InGa2BAs2P2 [Cm] | r2SCAN+D3(BJ)-ATM+SOC | directionally averaged hole effective mass (harmonic mean): 0.173 m_e | formation energy referenced to the Cm phases of InGa2BAs4 and InGa2BP4: -3.371 meV per atom